Simulation summary

Calculations on cubic Cl6Cs2Pt [Fm-3m] (+1.5% [001] uniaxial strain) with r²SCAN yield a static dielectric constant ε0 of 5.0.
With GGA-PBEsol, we obtain for Cs2CaV4O12 [P4/mmm] an enthalpy of formation of -2.55 eV/atom.
With GGA-PBEsol, we obtain for an isolated sheet of P2Se3 (uniaxial strain of +1% in the sheet plane, transverse to the shortest primitive vector) a lattice parameter along the a axis of 4.201 angstrom, a unit cell dimension b of 11.55 angstrom, an average nearest-neighbor distance ⟨dNN⟩ of 2.288 angstrom, a z_max − z_min of the atomic positions of 2.777 angstrom, a shortest P–neighbor distance in the first coordination shell of 2.280 angstrom and a longest P bond length in the first coordination shell of 2.323 angstrom.
With MACE-MPA-0 (machine-learned potential), we obtain for Mg2HgZnO4 [I4mm] a shear modulus (VRH average) of 45.75 GPa, a modulus of elasticity (Hill average) of 122.0 GPa, a maximum zone-centre phonon frequency ω_max of the modelled cell of 528.3 1/cm and an energy relative to the P4mm ordering with 29% unlike pairs of -3.455 meV per atom.